According to ωB97M-V//ωB97X-D3(BJ), the bimolecular gas-phase insertion step SiH2 + SiBr4 → SiH2BrSiBr3 has an enthalpy of reaction at 298 K of -229.7 kJ mol⁻¹, a Gibbs free energy of the products relative to the reactants at 100 °C and 1 bar of -177.5 kJ mol⁻¹, a Gibbs free energy of the products relative to the reactants at 200 °C and 1 bar of -162.6 kJ mol⁻¹, a Gibbs free energy of the products relative to the reactants at 300 °C and 1 bar of -147.7 kJ mol⁻¹ and a Gibbs free energy of the products relative to the reactants at 400 °C and 1 bar of -132.8 kJ mol⁻¹.
At the CCSD(T)//ωB97X-D3(BJ) level, the silyl-transfer reaction TiF4 + SiH2Cl2 → Ti(SiHCl2)F3 + HF in the gas phase (remark: not checked against measurements) shows an enthalpy of reaction at 298 K of 192.8 kJ mol⁻¹.
At the PW6B95-D3(BJ)//ωB97X-D3(BJ) level, the gas-phase ligand exchange WO2Cl2 + SiH3N(CH3)2 → WO2(N(CH3)2)Cl + SiH3Cl (remark: not checked against measurements) shows an enthalpy of reaction at 298 K of -32.6 kJ mol⁻¹.
According to optB88-vdW//PBE0-D3(BJ), the gas-phase reaction CFCOH → CHF + CO (remark: not checked against measurements) has a reaction enthalpy at 298 K of 69.1 kJ mol⁻¹.
According to PBE0-D3(BJ), the gas-phase reaction Pt(CH2CHCH2)2 → Pt(CH2CHCH2) + CH2CHCH2 (remark: not checked against measurements) has a reaction enthalpy at 298 K of 389.0 kJ mol⁻¹ and a reaction entropy at 298 K and 1 bar of 218 J/(mol K).
According to PW6B95-D3(BJ)//ωB97X-D3(BJ), the gas-phase reaction MoOCl4 + Si(OCH3)(OSiH3)3 → MoO(CH3O)Cl3 + SiCl(OSiH3)3 (second reactant: a molecular model of a methoxy group; surface modeled: silica) (remark: not checked against measurements) has an enthalpy of reaction at 298 K of -16.7 kJ mol⁻¹.
At the CCSD(T)//ωB97X-D3(BJ) level, the ligand redistribution TiF4(g) + Zn(C2H5)2(g) → Ti(C2H5)F3(g) + Zn(C2H5)F(g) (remark: not checked against measurements) shows an enthalpy of reaction at 298 K of 62.7 kJ mol⁻¹.
According to r²SCAN-D4//ωB97X-D3(BJ), the gas-phase insertion ZrF4 + SiH2 → Zr(SiH2F)F3 (remark: the same calculation in ωB97M-V missed its lab check on transition metals' reaction enthalpies) has an enthalpy of reaction at 298 K of -129.4 kJ mol⁻¹.